Task: estimate the LDA result for CsInCl<sub>2</sub> (R-3m).
Answer: wavenumber of the lowest-lying optical phonon at the Brillouin zone centre (negative if imaginary) 38.69 cm-1

Task: estimate the PBEsol result for B<sub>2</sub>NP (Pmn2<sub>1</sub>) (at 9 GPa).
Answer: wavenumber of the lowest-lying optical phonon at the Brillouin zone centre (negative if imaginary) 204.1 cm-1

Q: What does PBEsol give for K<sub>2</sub>Zn<sub>2</sub>PAs (P-6m2)?
A: The single-crystal elastic constant C13 is 10.20 GPa, the single-crystal elastic constant C33 is 47.05 GPa, the single-crystal elastic constant C44 is 16.59 GPa, the VRH Poisson's ratio is 0.216, the longitudinal sound velocity v<sub>l</sub> (polycrystalline) is 4.593 km s⁻¹ and the shear sound speed (polycrystalline) is 2.766 km s⁻¹.

Task: estimate the r²SCAN+SOC result for Hf<sub>5</sub>C (R-3m) (remark: doubtful: it includes the strain energy of another functional's geometry).
Answer: ΔH<sub>f</sub> -0.34 eV/atom

Q: What does PBEsol give for Cu<sub>2</sub>GaAlTe<sub>4</sub> (I-4) (remark: doubtful)?
A: The ⟨ε<sub>∞</sub>⟩ is 12.16, the average lattice thermal conductivity at 300 K is 12.63 W/m-K, the lattice thermal conductivity κ<sub>⊥</sub> (normal to c) at 300 K is 12.64 W/m-K, the phonon thermal conductivity along the c-axis at 300 K is 12.60 W/m-K, the direction-averaged lattice contribution to the thermal conductivity at 300 K with every element isotopically pure is 12.91 W/m-K and the n<sub>∞</sub> (orientational average) is 3.487.

Q: What does PET-OMat-S (machine-learned potential) give for V3Al (P4/mmm)?
A: The ΔH<sub>f</sub> is -0.16 eV/atom.

Task: estimate the SevenNet-0 (machine-learned potential) result for Ba<sub>3</sub>OS<sub>2</sub> (P-3m1).
Answer: V/N 29.2 Å³/atom

Q: What does r2SCAN give for YPt (Pm-3m)?
A: The a-axis lattice constant is 3.482 Å, the calculated density is 11.17 g cm⁻³ and the average nearest-neighbor distance is 3.016 Å.

Q: What does r2SCAN give for AgCdPO<sub>4</sub> (I-4)?
A: The average electron effective mass is 0.42 m₀.

Q: What does WC give for CsRb3S2 (P-4m2)?
A: The Debye temperature (elastic) is 148.8 K.

Task: estimate the optPBE-vdW result for ZrSSe (P2<sub>1</sub>/m).
Answer: V/N 25.3 Å³/atom

Task: estimate the HSE06 result for Ag2ZnGeTe4 (I-42m) (remark: doubtful).
Answer: theoretical minimum direct energy gap 0.375 eV

Task: estimate the PET-OMAD-S+D3(BJ) (machine-learned potential) result for ZnCdHg<sub>2</sub>Te<sub>4</sub> (P-42m).
Answer: ΔH<sub>f</sub> -0.16 eV/atom

Task: estimate the r2SCAN result for NaAlS<sub>2</sub> (C2).
Answer: wavenumber of the lowest-lying optical phonon at the Brillouin zone centre (negative if imaginary) 67.50 cm-1, ⟨ε<sub>∞</sub>⟩ 2.537 and n<sub>∞</sub> (orientational average) 1.593

Task: estimate the MACE-MPA-0 (machine-learned potential) result for TaRuCo (P63/mmc) (-1.5% uniaxial strain along [0001]).
Answer: wavenumber of the lowest-lying optical phonon at the Brillouin zone centre (negative if imaginary) 89.13 cm-1

Task: estimate the r2SCAN result for CsBaSbBr<sub>6</sub> (P312).
Answer: average electron effective mass 1.19 m₀

Q: What does PET-MAD-S 1.6 (machine-learned potential) give for TiRh<sub>2</sub>Li (P4/mmm)?
A: The ΔH<sub>f</sub> is -0.70 eV/atom.

Q: What does PBEsol+DMFT give for CoPt<sub>8</sub> (I4/mmm)?
A: The largest long-lived d-shell local moment in the paramagnetic state is 1.807 Bohr magnetons and the maximum instantaneous local moment of a d shell is 2.013 Bohr magnetons.

Q: What does MACE-MPA-0 (machine-learned potential) give for YTiPtPd (F-43m) (remark: doubtful: the cell is unstable against strain in DFT)?
A: The single-crystal elastic constant C11 is 146.6 GPa, the single-crystal elastic constant C12 is 107.7 GPa and the single-crystal elastic constant C44 is -75.88 GPa.

Q: What does PBEsol give for ZrTiSi (I4/mmm)?
A: The room-temperature resistivity is 31.1 μΩ·cm.

Q: What does LDA give for CuAsSe (P-3m1)?
A: The density of states within about 0.2 eV of the Fermi energy is 0.303 states/eV per atom.

Task: estimate the PBEsol result for TiCu<sub>2</sub>Sn (I4/mmm).
Answer: single-crystal elastic constant C13 122.5 GPa, single-crystal elastic constant C33 117.8 GPa, single-crystal elastic constant C44 29.59 GPa, polarization-averaged intraband plasma energy 4.461 eV, in-plane Drude plasma frequency 4.452 eV and Drude plasma frequency for light polarized along c 4.479 eV

Task: estimate the HSE06 result for Si<sub>2</sub>CN<sub>4</sub> (Aea2).
Answer: theoretical energy gap 5.79 eV

Task: estimate the r²SCANh result for Fr<sub>2</sub>NbSeCl<sub>5</sub> (I4mm) (uniaxial strain ε = +1.5% along [001]).
Answer: theoretical energy gap 2.60 eV